Computed values

Ba2FeScO5 (P2_1/m)
functional: r²SCAN+U
vibrational Helmholtz free energy at 50 K: 53 meV atom⁻¹
vibrational Helmholtz free energy at 100 K: 50 meV atom⁻¹
vibrational Helmholtz free energy at 200 K: 37 meV atom⁻¹
vibrational Helmholtz free energy at 298 K: 15 meV atom⁻¹
vibrational Helmholtz free energy at 600 K: -90 meV atom⁻¹
vibrational Helmholtz free energy at 1000 K: -287 meV atom⁻¹

ZnInGaSe2S2 (C2)
functional: DFT (r2SCAN)
vibrational Helmholtz free energy at 50 K: 33 meV atom⁻¹
vibrational Helmholtz free energy at 100 K: 28 meV atom⁻¹
vibrational Helmholtz free energy at 200 K: 9 meV atom⁻¹
vibrational Helmholtz free energy at 298 K: -21 meV atom⁻¹
vibrational Helmholtz free energy at 600 K: -156 meV atom⁻¹
vibrational Helmholtz free energy at 1000 K: -394 meV atom⁻¹

alpha-AgSbS2 (C2/c)
functional: DFT (r2SCAN)
vibrational Helmholtz free energy at 50 K: 28 meV atom⁻¹
vibrational Helmholtz free energy at 100 K: 21 meV atom⁻¹
vibrational Helmholtz free energy at 200 K: -4 meV atom⁻¹
vibrational Helmholtz free energy at 298 K: -40 meV atom⁻¹
vibrational Helmholtz free energy at 600 K: -193 meV atom⁻¹
vibrational Helmholtz free energy at 1000 K: -455 meV atom⁻¹

K3Pt2O4 (Cmcm)
functional: DFT (r2SCAN)
vibrational Helmholtz free energy at 50 K: 47 meV atom⁻¹
vibrational Helmholtz free energy at 100 K: 44 meV atom⁻¹
vibrational Helmholtz free energy at 200 K: 27 meV atom⁻¹
vibrational Helmholtz free energy at 298 K: 2 meV atom⁻¹
vibrational Helmholtz free energy at 600 K: -115 meV atom⁻¹
vibrational Helmholtz free energy at 1000 K: -327 meV atom⁻¹

NbS4 (C2/c)
functional: r²SCAN+rVV10
vibrational Helmholtz free energy at 50 K: 48 meV atom⁻¹
vibrational Helmholtz free energy at 100 K: 46 meV atom⁻¹
vibrational Helmholtz free energy at 200 K: 32 meV atom⁻¹
vibrational Helmholtz free energy at 298 K: 10 meV atom⁻¹
vibrational Helmholtz free energy at 600 K: -98 meV atom⁻¹
vibrational Helmholtz free energy at 1000 K: -299 meV atom⁻¹

Rb3V5O14 (P31m)
functional: DFT (r2SCAN)
vibrational Helmholtz free energy at 50 K: 68 meV atom⁻¹
vibrational Helmholtz free energy at 100 K: 65 meV atom⁻¹
vibrational Helmholtz free energy at 200 K: 51 meV atom⁻¹
vibrational Helmholtz free energy at 298 K: 31 meV atom⁻¹
vibrational Helmholtz free energy at 600 K: -69 meV atom⁻¹
vibrational Helmholtz free energy at 1000 K: -255 meV atom⁻¹

Y9In3N2 (P-3m1)
functional: DFT (r2SCAN)
vibrational Helmholtz free energy at 50 K: 28 meV atom⁻¹
vibrational Helmholtz free energy at 100 K: 23 meV atom⁻¹
vibrational Helmholtz free energy at 200 K: 1 meV atom⁻¹
vibrational Helmholtz free energy at 298 K: -32 meV atom⁻¹
vibrational Helmholtz free energy at 600 K: -176 meV atom⁻¹
vibrational Helmholtz free energy at 1000 K: -426 meV atom⁻¹

BaSrSn (Pnma)
functional: DFT (r2SCAN)
vibrational Helmholtz free energy at 50 K: 13 meV atom⁻¹
vibrational Helmholtz free energy at 100 K: 4 meV atom⁻¹
vibrational Helmholtz free energy at 200 K: -31 meV atom⁻¹
vibrational Helmholtz free energy at 298 K: -77 meV atom⁻¹
vibrational Helmholtz free energy at 600 K: -265 meV atom⁻¹
vibrational Helmholtz free energy at 1000 K: -574 meV atom⁻¹

L12 ScPt3 (Pm-3m)
functional: DFT (r2SCAN)
vibrational Helmholtz free energy at 50 K: 27 meV atom⁻¹
vibrational Helmholtz free energy at 100 K: 22 meV atom⁻¹
vibrational Helmholtz free energy at 200 K: 1 meV atom⁻¹
vibrational Helmholtz free energy at 298 K: -31 meV atom⁻¹
vibrational Helmholtz free energy at 600 K: -174 meV atom⁻¹
vibrational Helmholtz free energy at 1000 K: -423 meV atom⁻¹

KAlH4P4O14 (P-1)
functional: r²SCAN+rVV10
vibrational Helmholtz free energy at 50 K: 131 meV atom⁻¹
vibrational Helmholtz free energy at 100 K: 130 meV atom⁻¹
vibrational Helmholtz free energy at 200 K: 123 meV atom⁻¹
vibrational Helmholtz free energy at 298 K: 112 meV atom⁻¹
vibrational Helmholtz free energy at 600 K: 51 meV atom⁻¹
vibrational Helmholtz free energy at 1000 K: -77 meV atom⁻¹

Sr5(PO4)3F (P6_3/m)
functional: DFT (r2SCAN)
vibrational Helmholtz free energy at 50 K: 76 meV atom⁻¹
vibrational Helmholtz free energy at 100 K: 74 meV atom⁻¹
vibrational Helmholtz free energy at 200 K: 63 meV atom⁻¹
vibrational Helmholtz free energy at 298 K: 45 meV atom⁻¹
vibrational Helmholtz free energy at 600 K: -46 meV atom⁻¹
vibrational Helmholtz free energy at 1000 K: -219 meV atom⁻¹

K2PdCl4 (P4/mmm)
functional: r²SCAN+rVV10
vibrational Helmholtz free energy at 50 K: 28 meV atom⁻¹
vibrational Helmholtz free energy at 100 K: 23 meV atom⁻¹
vibrational Helmholtz free energy at 200 K: 0.0 meV atom⁻¹
vibrational Helmholtz free energy at 298 K: -34 meV atom⁻¹
vibrational Helmholtz free energy at 600 K: -180 meV atom⁻¹
vibrational Helmholtz free energy at 1000 K: -433 meV atom⁻¹

LaAl(PO4)2 (P-3)
functional: DFT (r2SCAN)
vibrational Helmholtz free energy at 50 K: 94 meV atom⁻¹
vibrational Helmholtz free energy at 100 K: 93 meV atom⁻¹
vibrational Helmholtz free energy at 200 K: 86 meV atom⁻¹
vibrational Helmholtz free energy at 298 K: 72 meV atom⁻¹
vibrational Helmholtz free energy at 600 K: 1 meV atom⁻¹
vibrational Helmholtz free energy at 1000 K: -145 meV atom⁻¹

Zn2HfO4 (C2/m)
functional: DFT (r2SCAN)
vibrational Helmholtz free energy at 50 K: 61 meV atom⁻¹
vibrational Helmholtz free energy at 100 K: 59 meV atom⁻¹
vibrational Helmholtz free energy at 200 K: 48 meV atom⁻¹
vibrational Helmholtz free energy at 298 K: 29 meV atom⁻¹
vibrational Helmholtz free energy at 600 K: -65 meV atom⁻¹
vibrational Helmholtz free energy at 1000 K: -247 meV atom⁻¹

monoclinic Fe3Se4 (C2/m)
functional: r²SCAN+rVV10
vibrational Helmholtz free energy at 50 K: 25 meV atom⁻¹
vibrational Helmholtz free energy at 100 K: 21 meV atom⁻¹
vibrational Helmholtz free energy at 200 K: -2 meV atom⁻¹
vibrational Helmholtz free energy at 298 K: -35 meV atom⁻¹
vibrational Helmholtz free energy at 600 K: -182 meV atom⁻¹
vibrational Helmholtz free energy at 1000 K: -436 meV atom⁻¹

Ru4Si3 (Pnma)
functional: DFT (r2SCAN)
vibrational Helmholtz free energy at 50 K: 44 meV atom⁻¹
vibrational Helmholtz free energy at 100 K: 42 meV atom⁻¹
vibrational Helmholtz free energy at 200 K: 30 meV atom⁻¹
vibrational Helmholtz free energy at 298 K: 8 meV atom⁻¹
vibrational Helmholtz free energy at 600 K: -99 meV atom⁻¹
vibrational Helmholtz free energy at 1000 K: -300 meV atom⁻¹

YMg2Cr3S8 (R-3m)
functional: DFT (r2SCAN)
vibrational Helmholtz free energy at 50 K: 45 meV atom⁻¹
vibrational Helmholtz free energy at 100 K: 43 meV atom⁻¹
vibrational Helmholtz free energy at 200 K: 31 meV atom⁻¹
vibrational Helmholtz free energy at 298 K: 9 meV atom⁻¹
vibrational Helmholtz free energy at 600 K: -97 meV atom⁻¹
vibrational Helmholtz free energy at 1000 K: -297 meV atom⁻¹

InS (P6_3/mmc)
functional: r²SCAN+rVV10
vibrational Helmholtz free energy at 50 K: 33 meV atom⁻¹
vibrational Helmholtz free energy at 100 K: 28 meV atom⁻¹
vibrational Helmholtz free energy at 200 K: 8 meV atom⁻¹
vibrational Helmholtz free energy at 298 K: -23 meV atom⁻¹
vibrational Helmholtz free energy at 600 K: -159 meV atom⁻¹
vibrational Helmholtz free energy at 1000 K: -399 meV atom⁻¹

ordered Sc4.5In1.5N (P-3m1)
functional: DFT (r2SCAN)
vibrational Helmholtz free energy at 50 K: 39 meV atom⁻¹
vibrational Helmholtz free energy at 100 K: 36 meV atom⁻¹
vibrational Helmholtz free energy at 200 K: 21 meV atom⁻¹
vibrational Helmholtz free energy at 298 K: -4 meV atom⁻¹
vibrational Helmholtz free energy at 600 K: -123 meV atom⁻¹
vibrational Helmholtz free energy at 1000 K: -340 meV atom⁻¹

SrCrAsO6 (P312)
functional: r²SCAN+U
vibrational Helmholtz free energy at 50 K: 73 meV atom⁻¹
vibrational Helmholtz free energy at 100 K: 72 meV atom⁻¹
vibrational Helmholtz free energy at 200 K: 63 meV atom⁻¹
vibrational Helmholtz free energy at 298 K: 48 meV atom⁻¹
vibrational Helmholtz free energy at 600 K: -34 meV atom⁻¹
vibrational Helmholtz free energy at 1000 K: -196 meV atom⁻¹

Ba8SrSb6 (R-3)
functional: r²SCAN+rVV10
vibrational Helmholtz free energy at 50 K: 13 meV atom⁻¹
vibrational Helmholtz free energy at 100 K: 3 meV atom⁻¹
vibrational Helmholtz free energy at 200 K: -32 meV atom⁻¹
vibrational Helmholtz free energy at 298 K: -80 meV atom⁻¹
vibrational Helmholtz free energy at 600 K: -270 meV atom⁻¹
vibrational Helmholtz free energy at 1000 K: -582 meV atom⁻¹

Ag2MnGaSe4 (I-4)
functional: r²SCAN+rVV10
vibrational Helmholtz free energy at 50 K: 23 meV atom⁻¹
vibrational Helmholtz free energy at 100 K: 17 meV atom⁻¹
vibrational Helmholtz free energy at 200 K: -10 meV atom⁻¹
vibrational Helmholtz free energy at 298 K: -48 meV atom⁻¹
vibrational Helmholtz free energy at 600 K: -208 meV atom⁻¹
vibrational Helmholtz free energy at 1000 K: -479 meV atom⁻¹

NaBaZrF7 (Pnma)
functional: DFT (r2SCAN)
vibrational Helmholtz free energy at 50 K: 46 meV atom⁻¹
vibrational Helmholtz free energy at 100 K: 44 meV atom⁻¹
vibrational Helmholtz free energy at 200 K: 30 meV atom⁻¹
vibrational Helmholtz free energy at 298 K: 7 meV atom⁻¹
vibrational Helmholtz free energy at 600 K: -103 meV atom⁻¹
vibrational Helmholtz free energy at 1000 K: -307 meV atom⁻¹

CdAlBiTe (R3m)
functional: r²SCAN+rVV10
vibrational Helmholtz free energy at 50 K: 23 meV atom⁻¹
vibrational Helmholtz free energy at 100 K: 16 meV atom⁻¹
vibrational Helmholtz free energy at 200 K: -12 meV atom⁻¹
vibrational Helmholtz free energy at 298 K: -51 meV atom⁻¹
vibrational Helmholtz free energy at 600 K: -215 meV atom⁻¹
vibrational Helmholtz free energy at 1000 K: -491 meV atom⁻¹

ScRuP (P-62m)
functional: DFT (r2SCAN)
vibrational Helmholtz free energy at 50 K: 44 meV atom⁻¹
vibrational Helmholtz free energy at 100 K: 41 meV atom⁻¹
vibrational Helmholtz free energy at 200 K: 29 meV atom⁻¹
vibrational Helmholtz free energy at 298 K: 6 meV atom⁻¹
vibrational Helmholtz free energy at 600 K: -103 meV atom⁻¹
vibrational Helmholtz free energy at 1000 K: -306 meV atom⁻¹

LiAlCl4 (P2_1/c)
functional: DFT (r2SCAN)
vibrational Helmholtz free energy at 50 K: 38 meV atom⁻¹
vibrational Helmholtz free energy at 100 K: 33 meV atom⁻¹
vibrational Helmholtz free energy at 200 K: 13 meV atom⁻¹
vibrational Helmholtz free energy at 298 K: -17 meV atom⁻¹
vibrational Helmholtz free energy at 600 K: -151 meV atom⁻¹
vibrational Helmholtz free energy at 1000 K: -386 meV atom⁻¹

SrSn4 (Cmcm)
functional: DFT (r2SCAN)
vibrational Helmholtz free energy at 50 K: 13 meV atom⁻¹
vibrational Helmholtz free energy at 100 K: 4 meV atom⁻¹
vibrational Helmholtz free energy at 200 K: -30 meV atom⁻¹
vibrational Helmholtz free energy at 298 K: -77 meV atom⁻¹
vibrational Helmholtz free energy at 600 K: -264 meV atom⁻¹
vibrational Helmholtz free energy at 1000 K: -572 meV atom⁻¹

MgCo6P4 (P-6m2)
functional: DFT (r2SCAN)
vibrational Helmholtz free energy at 50 K: 51 meV atom⁻¹
vibrational Helmholtz free energy at 100 K: 50 meV atom⁻¹
vibrational Helmholtz free energy at 200 K: 40 meV atom⁻¹
vibrational Helmholtz free energy at 298 K: 22 meV atom⁻¹
vibrational Helmholtz free energy at 600 K: -74 meV atom⁻¹
vibrational Helmholtz free energy at 1000 K: -258 meV atom⁻¹

KV5Se8 (Cm)
functional: DFT (r2SCAN)
vibrational Helmholtz free energy at 50 K: 30 meV atom⁻¹
vibrational Helmholtz free energy at 100 K: 26 meV atom⁻¹
vibrational Helmholtz free energy at 200 K: 6 meV atom⁻¹
vibrational Helmholtz free energy at 298 K: -24 meV atom⁻¹
vibrational Helmholtz free energy at 600 K: -160 meV atom⁻¹
vibrational Helmholtz free energy at 1000 K: -400 meV atom⁻¹

Sr7Ru4O19 (C2/m)
functional: DFT (r2SCAN)
vibrational Helmholtz free energy at 50 K: 57 meV atom⁻¹
vibrational Helmholtz free energy at 100 K: 54 meV atom⁻¹
vibrational Helmholtz free energy at 200 K: 42 meV atom⁻¹
vibrational Helmholtz free energy at 298 K: 22 meV atom⁻¹
vibrational Helmholtz free energy at 600 K: -78 meV atom⁻¹
vibrational Helmholtz free energy at 1000 K: -268 meV atom⁻¹

TiC2N6H12F6 (C2/m)
functional: r²SCAN+rVV10
vibrational Helmholtz free energy at 50 K: 197 meV atom⁻¹
vibrational Helmholtz free energy at 100 K: 195 meV atom⁻¹
vibrational Helmholtz free energy at 200 K: 188 meV atom⁻¹
vibrational Helmholtz free energy at 298 K: 176 meV atom⁻¹
vibrational Helmholtz free energy at 600 K: 116 meV atom⁻¹
vibrational Helmholtz free energy at 1000 K: -4 meV atom⁻¹

AgCu2MnSe4 (I-42m)
functional: DFT (r2SCAN)
vibrational Helmholtz free energy at 50 K: 24 meV atom⁻¹
vibrational Helmholtz free energy at 100 K: 17 meV atom⁻¹
vibrational Helmholtz free energy at 200 K: -9 meV atom⁻¹
vibrational Helmholtz free energy at 298 K: -47 meV atom⁻¹
vibrational Helmholtz free energy at 600 K: -206 meV atom⁻¹
vibrational Helmholtz free energy at 1000 K: -476 meV atom⁻¹